{"compound": "lutetium and tantalum co-doped Hf0.5Zr0.5O2, monoclinic P21/c polymorph, 12.5% and 12.5% of cation sites respectively", "system": "0 GPa, Hf12Zr12Lu4Ta4O64 quasirandom supercell, single configuration", "method": "r2SCAN meta-GGA", "remark": "not checked against measurements", "mean optical permittivity": 4.73}
{"compound": "tetragonal (P42/nmc) phase of Hf0.5Zr0.5O2 doped with Zn on 3.12% of cation sites, with 1.56% of the O sites vacant for charge compensation", "system": "epitaxially strained to the (001) plane of the polar phase at +2% biaxial strain, in its own lowest-energy orientation, single Zr16Hf15ZnO63 SQS", "method": "DFT-LDA", "remark": "not checked against measurements; the tetragonal cell is distorted, and is tetragonal only on average", "mean optical permittivity": 5.25}
{"compound": "monoclinic (P21/c) ZrO2 with La on 6.25% of the cation sites, Ti on 3.12% of the cation sites and compensating vacancies on 1.56% of the O sites", "system": "stress-free, one quasi-random Zr29La2TiO63 cell", "method": "DFT-LDA", "remark": "not checked against measurements", "mean optical permittivity": 5.29}
{"compound": "Hf0.5Zr0.5O2:Al,Ti (P21/c monoclinic), Al on 12.5% and Ti on 6.25% of cation sites, compensating vacancies on 3.12% of O sites", "system": "0 GPa, Hf13Zr13Al4Ti2O62 quasirandom supercell, single configuration", "method": "HSE06 hybrid DFT", "remark": "not checked against measurements", "mean optical permittivity": 4.28}
{"compound": "tetragonal (P42/nmc) HfO2 with Be on 3.12% of the cation sites and compensating vacancies on 1.56% of the O sites", "system": "clamped to the polar phase's (111) plane at +2% biaxial strain, in its own lowest orientation, one quasi-random Hf31BeO63 cell", "method": "DFT (PBEsol)", "remark": "not checked against measurements; the tetragonal cell is distorted, and is tetragonal only on average", "mean optical permittivity": 5.03}
{"compound": "monoclinic (P21/c) HfO2 with Al on 12.5% of the cation sites and Ta on 12.5% of the cation sites", "system": "stress-free, one quasi-random Hf24Al4Ta4O64 cell", "method": "DFT (PBEsol)", "remark": "not checked against measurements", "mean optical permittivity": 4.96}
{"compound": "tetragonal P42/nmc ZrO2 with Si substituting 6.25% of the cations", "system": "epitaxially strained to the (001) plane of the polar phase at -1% biaxial strain, in its own lowest-energy orientation, single Zr30Si2O64 SQS", "method": "r2SCAN meta-GGA", "remark": "not checked against measurements; the tetragonal cell is distorted, and is tetragonal only on average", "mean optical permittivity": 4.92}
{"compound": "polar orthorhombic (Pca21) HfO2 with B on 6.25% of the cation sites and compensating vacancies on 1.56% of the O sites", "system": "0 GPa, Hf30B2O63 quasirandom supercell, single configuration", "method": "DFT-LDA", "remark": "not checked against measurements", "mean optical permittivity": 4.99}
{"compound": "tetragonal HfO2 in P42/nmc with Zr on 75% of cation sites, dopants filling adjacent cation planes in sequence, normal to c of the polar phase", "system": "no applied stress or strain, modeled with a Zr24Hf8O64 cell", "method": "r2SCAN+rVV10", "remark": "not checked against measurements", "mean optical permittivity": 5.02}
{"compound": "polar orthorhombic (Pca21) ZrO2 with S on 6.25% of the anion sites", "system": "stress-free, Zr32O60S4 cell", "method": "HSE06 hybrid DFT", "remark": "not checked against measurements", "mean optical permittivity": 5.11}
{"compound": "tetragonal P42/nmc Hf0.5Zr0.5O2 with Ce substituting 6.25% of the cations", "system": "epitaxially strained to the (111) plane of the polar phase at +1% biaxial strain, in its own lowest-energy orientation, single Hf15Zr15Ce2O64 SQS", "method": "r2SCAN+rVV10", "remark": "not checked against measurements", "mean optical permittivity": 5.06}
{"compound": "tetragonal (P42/nmc) HfO2 with Er on 6.25% of the cation sites and compensating vacancies on 1.56% of the O sites", "system": "clamped to the polar phase's (111) plane at +2% biaxial strain, in its own lowest orientation, one quasi-random Hf30Er2O63 cell", "method": "DFT (PBEsol)", "remark": "not checked against measurements; the tetragonal cell is distorted, and is tetragonal only on average", "mean optical permittivity": 5.05}
{"compound": "La/W co-substituted Pca2₁ ZrO2 (La on 6.25% of cation sites, W on 3.12% of cation sites)", "system": "0 GPa, Zr29La2WO64 quasirandom supercell, single configuration", "method": "DFT-LDA", "remark": "not checked against measurements", "mean optical permittivity": 5.55}
{"compound": "tetragonal (P42/nmc) ZrO2 with In on 12.5% of the cation sites and compensating vacancies on 3.12% of the O sites", "system": "stress-free, one quasi-random Zr28In4O62 cell", "method": "DFT-LDA", "remark": "not checked against measurements", "mean optical permittivity": 5.49}
{"compound": "tetragonal (P42/nmc) HfO2 with Y on 6.25% of the cation sites and compensating vacancies on 1.56% of the O sites", "system": "clamped to the polar phase's (111) plane at -1% biaxial strain, in its own lowest orientation, one quasi-random Hf30Y2O63 cell", "method": "r2SCAN meta-GGA", "remark": "not checked against measurements; the tetragonal cell is distorted, and is tetragonal only on average", "mean optical permittivity": 4.66}
{"compound": "monoclinic (P21/c) Hf0.5Zr0.5O2 with Sc on 12.5% of the cation sites and Ta on 12.5% of the cation sites", "system": "stress-free, one quasi-random Hf12Zr12Sc4Ta4O64 cell", "method": "DFT (PBEsol)", "remark": "not checked against measurements", "mean optical permittivity": 5.23}